DFT results

At the LAK on r2SCAN geometries level, 3C-SiC (F-43m) with Te on 6.25% of the C sites (3.0×10²¹ cm⁻³) (periodic array of neutral dopants, at the undoped r2SCAN lattice, no spin-orbit coupling) (remark: not checked against measurements) shows an E$_F$ relative to the CB edge (undoped host, equal number of excess electrons, jellium countercharge) of 1.415 eV.

According to r2SCAN+rVV10, atomic O adsorbed on β-Si3N4(0001) with 6.0 OH and 6.0 NH per nm² (coverage 0.67 per nm²) (remark: not checked against measurements; the surface is metastable, as it has a lower form; a bond of the surface opens) has a ΔE$_{ads}$ (negative means binding) of -2.40 eV and a binding energy relative to ½ O$_2$ (negative = more stable than ½ O$_2$) of 0.43 eV.

At the harmonic transition-state theory on optB88-vdW//rev-vdW-DF2 level, the C–H activation step 1,3-CHD(ad) → c-CH$_2$CHCHCHCHCH(ad) + H(ad) on ruthenium (0001) (chd: 1,3-cyclohexadiene) (remark: the same calculation in rev-vdW-DF2 missed its lab check on barriers) shows a base-10 logarithm of the forward reaction rate constant in s⁻¹ at 200 °C of 13.0, a base-10 logarithm of the forward reaction rate constant in s⁻¹ at 300 °C of 13.1, a base-10 logarithm of the forward reaction rate constant in s⁻¹ at 400 °C of 13.1, a log10 of the reverse rate constant in s⁻¹ at 300 °C, per site at unit coverages of 5.8 and a log10 of the reactive sticking coefficient at 300 °C of 0.0.

According to hybrid DFT (HSE06), Y$_2$Pt [#62] (after r2SCAN structural relaxation, unit cell with b < a < c) has a specific Sharvin conductance, (111) plane of 0.371 ×10¹⁵ S/m².

At the r2SCAN+rVV10 level, SiMe3(OH) adsorbed on bare Rh(111) (coverage 1.01 per nm², intact) shows an E$_{def}$,surf of 0.03 eV, an adsorbate contribution to the deformation energy of 0.07 eV, an interaction energy between the distorted adsorbate and distorted surface of -1.14 eV and a nonlocal vdW term of the adsorption energy of -0.48 eV.

At the PBEsol ΔSCF on r2SCAN+rVV10 geometries level, a surface Hf atom (bonded to 6 O, and to O of the adsorbate; 1.8 Å below the adsorbate-free surface's top heavy atom; one of 2 alike) beside reacted tBuCOOH (split into C5H9O2 (on Hf) and H (on O)) on hydroxylated monoclinic HfO$_2$($\bar{1}$11) surface (2.3 terminal OH/nm², 2.3 bridging OH/nm²) (at a coverage of 0.76/nm²) (remark: its lab check passed, but had no case like this; other products may be lower; less sure for a transition metal in a compound) shows a binding energy offset of the hafnium 4f7/2 photoemission peak from the substrate's own peak of 0.10 eV.

At the DFT (r2SCAN) level, a Ga atom (bonded to 4 O; to 5 O without the defect; 2.42 Å from the defect) at an O vacancy holding two H (charge +2; as one H on metal and a hydroxyl; the missing O was bonded to 1 Ga and 3 Zn; nearest metals Zn at 1.8 Å, Zn at 1.9 Å, Zn at 2.1 Å, Ga at 2.4 Å and In at 3.4 Å) in amorphous In-Ga-Zn oxide (In:Ga:Zn = 1:2:1) (remark: such values missed their lab check; a learned potential made the glass) shows a ⁷¹Ga quadrupole coupling constant (C_Q) of 28.0 MHz and a η$_Q$ of 0.17.

According to DFT (PBEsol), Ti substituting for Si at the coincidence interface of C54 TiSi2(001) with Ta-terminated WC-type TaN(0001) (one antisite atom per 1.38 nm², matched at 7:19 surface cells, rotated by 4.2°, TaN strained by -1.2% and -1.8%, with a the shortest axis and c the longest) (remark: the same calculation in r2SCAN missed its lab check; an idealized interface, with no sites tried inside the TaN; the conductor would break within itself first) has a change in work of separation per antisite atom from the Rice–Wang model, antisite on the TaN fracture surface, negative for embrittlement of 0.87 eV.

At the CCSD(T)-corrected RPA+rSE//r2SCAN+rVV10 level, acetic acid adsorbed on α-cristobalite SiO2(101) with 2.4 OSiMe3 and 2.4 OH per nm² (associative (non-dissociative) adsorption at 0.61 nm⁻²) (remark: not checked against measurements; distant slab atoms move, so it may depend on the cell's size; one of several forms of this termination; at best metastable, as a reacted form is lower in r2SCAN+rVV10) shows a ΔE$_{ads}$ (negative means binding) of -0.77 eV.

According to scalar-relativistic r2SCAN, an isolated pair of neutral Cu and Y atoms (lowest electronic state found) has an energy of the second-lowest electron configuration found relative to the lowest at r = 1.6 Å of 0.21 eV, an energy of the second-lowest electron configuration found relative to the lowest at r = 1.8 Å of 0.11 eV, an energy of the second-lowest electron configuration found relative to the lowest at r = 2 Å of 0.04 eV and an energy of the second-lowest electron configuration found relative to the lowest at r = 2.2 Å of 0.14 eV.

According to DFT (r2SCAN), nitrogen substituting for oxygen in amorphous InGaZnO$_4$ with a low density of 5.24 g/cm³ (O site with Ga–O = 1.82 Å and In–O = 2.15, 2.19 Å before defect formation) (remark: a learned potential made the glass; not checked against measurements, and a related check on crystals missed; one site in one model) has a reaction energy ΔE for V_O (charge 0) + ½N$_2$ → filled site (charge -1) with E$_F$ at the conduction band minimum (negative if favourable) of 0.58 eV and a reaction energy ΔE for V_O (charge +2) + ½N$_2$ → filled site (charge -1) with E$_F$ at the conduction band minimum (negative if favourable) of 0.08 eV.

At the DFT (r2SCAN) level, the 12 Zn atoms in amorphous phase of In-Ga-Zn-O with 2:3:1 cation stoichiometry (defect-free quenched configuration #1) (remark: not checked against measurements; a learned potential made the glass) shows an average initial-state Zn 1s binding energy shift of the 5 atoms coordinated by 4 O, relative to the average over all Zn atoms of 0.15 eV and an average initial-state Zn 1s binding energy shift of the 6 atoms coordinated by 5 O, relative to the average over all Zn atoms of 0.02 eV.

According to r2SCAN+rVV10, polar orthorhombic (Pca21) ZrO$_2$ with Ba on 3.12% of the cation sites and compensating vacancies on 1.56% of the O sites ((111) thin film under +3% biaxial strain, one quasirandom Zr$_{31}$BaO$_{63}$ supercell) has an average AIM (Bader) charge of Ba of 1.54 e, an average AIM (Bader) charge of Zr of 2.68 e and an average AIM (Bader) charge of O of -1.35 e.

At the RPBE//r2SCAN+rVV10 level, the reaction 1/2 Cl2(g) → Cl(surface) on Ir(111) + 15.7 Cl/nm² (adsorbed on the bare surface) (0.76 nm² supercell) (remark: r2SCAN+rVV10 missed its lab check; a rebuilt layer, which a real surface needn't reach) shows a mean ΔE$_{rxn}$ from zero up to this coverage of -0.67 eV and a mean ΔE$_{rxn}$ from 11.8 nm⁻² up to this coverage of -0.26 eV.

At the r2SCAN+rVV10 level, polar orthorhombic (Pca21) Hf$_{0.5}$Zr$_{0.5}$O$_2$ with Al on 6.25% of the cation sites and compensating vacancies on 1.56% of the O sites ((111) thin film under +2% biaxial strain, one quasirandom Hf$_{15}$Zr$_{15}$Al$_2$O$_{63}$ supercell) (remark: not checked against measurements) shows a tr(ε^S)/3 (static, relative) of 25.8, a static relative permittivity ε$_r$ along the film normal at constant strain of 26.7, an average high-frequency dielectric constant ε$_∞$ of 4.76, a long-axis (a) static dielectric constant, strain-clamped of 20.6, a clamped static relative permittivity along b of 27.0 and a static k value along the polar c axis at fixed strain of 29.7.

At the B2GP-PLYP-D3(BJ)//ωB97X-D3(BJ) level, the gas-phase dissociative ionization e⁻ + HfClBr → HfCl⁺ + Br + 2 e⁻ (remark: not checked against measurements) shows a thermodynamic threshold energy at 0 K of 11.57 eV.

At the harmonic transition-state theory on RPBE//rev-vdW-DF2 level, the reaction Mo(acac)* + H* → Mo* + Hacac* on Mo(321) (Hacac: acetylacetone (enol), acac: acetylacetonate) (remark: a much lower path may exist; only an estimate, as no saddle converged) shows a log10 k$_{fwd}$ (s⁻¹ per site, unit coverages) at 200 °C of -6.4, a log10 k$_{fwd}$ (s⁻¹ per site, unit coverages) at 300 °C of -2.7, a log10 k$_{fwd}$ (s⁻¹ per site, unit coverages) at 400 °C of -0.2 and a log10 of the reverse rate constant in s⁻¹ at 300 °C, per site at unit coverages of 5.1.

At the binary-encounter-Bethe (BEB) theory on Hartree-Fock orbitals with an ωB97M-V threshold level, gaseous Ni(NH2)2 (name: diamidonickel) (remark: not checked against measurements; its ionization threshold is unsure; Hartree-Fock's electronic state may differ from DFT's) shows a k$_{ion}$ (Maxwellian electrons, k$_{BT}$ = 2 eV) of 2.9e-16 m³/s, a k$_{ion}$ (Maxwellian electrons, k$_{BT}$ = 3 eV) of 2e-15 m³/s, a k$_{ion}$ (Maxwellian electrons, k$_{BT}$ = 5 eV) of 1.2e-14 m³/s and a k$_{ion}$ (Maxwellian electrons, k$_{BT}$ = 10 eV) of 5.6e-14 m³/s.

At the PBEsol ΔSCF on r2SCAN+rVV10 geometries level, a C atom (bonded to 3 H and Zr) of gaseous methoxo(methyl)bis(methylcyclopentadienyl)zirconium (Zr(MeCp)2Me(OMe)) (one molecule in free space) (remark: its lab check passed, but lacked some of these elements) shows a C 1s BE (vs. E$_{vac}$, one-point calibration to experiment) of 288.26 eV and a shift in C 1s core ionisation energy relative to carbon attached to 4 H in CH$_4$ gas of -2.58 eV.

According to rev-vdW-DF2, CH2CHC adsorbed on Si-terminated TiSi(210) (axes b < c < a) has a shortest interfacial C–Si bond, adsorbate C to surface Si of 1.90 Å, a shortest interfacial C–Ti bond, adsorbate C to surface Ti of 2.08 Å, a longest C-C bond length in the adsorbate of 1.42 Å and a r$_{max}$(C–H), adsorbate-internal bonds of 1.10 Å.

According to RPBE on rescaled r2SCAN geometries, hydrogen trapped by the tantalum vacancy in TaN [#189] (minimum-energy V_Ta site, H neighbors: 3 Ta + 6 N, incl. E$_f$(V_Ta), μ_H from H$_2$(g), μ_Ta from elemental Ta) (remark: not checked against measurements) has a solution energy without ZPE correction of 2.30 eV and an E$_{sol}$ incl. r2SCAN ZPE of 2.40 eV.

According to harmonic transition-state theory on r2SCAN+rVV10//rev-vdW-DF2, the reaction Co(Cp)* → Co(cyclo[CCHCHCHCH])* + H* on Si-terminated CoSi2(111) (remark: the same calculation in rev-vdW-DF2 missed its lab check on barriers) has a base-10 logarithm of the forward reaction rate constant in s⁻¹ at 200 °C of -6.1, a base-10 logarithm of the forward reaction rate constant in s⁻¹ at 300 °C of -2.8, a base-10 logarithm of the forward reaction rate constant in s⁻¹ at 400 °C of -0.5 and a log10 of the reverse rate constant in s⁻¹ at 300 °C, per site at unit coverages of 0.6.

At the PBEsol on r2SCAN+rVV10 geometries level, substitutional H_O defect at the (010) 180° domain wall of Pca2_1 Hf$_{0.5}$Zr$_{0.5}$O$_2$ (X$_2$^- mode changes sign across the DW, polar layers unshifted (locally Pbca), [001] layered cation ordering, q = +1, O_4c site at (0.25, 0.25, 0.25) in the nonpolar reference cell, 1 defect/53 Å² of DW, DW motion by O shifts across the cation plane) (remark: not checked against measurements) shows a DW migration barrier, defect-free, same wall area of 0.729 eV.

According to ωB97X-D3(BJ), the prereaction complex for HCl(g) + SiH(NH$_2$)$_3$(g) → H$_2$(g) + SiCl(NH$_2$)$_3$(g) (singlet; second reactant: a molecular model of a hydride on nitride; surface modeled: silicon nitride) has a r(Si–Cl) for the bond made in the reaction of 3.87 Å and a MBO of the Si–Cl bond that forms in the reaction of 0.03.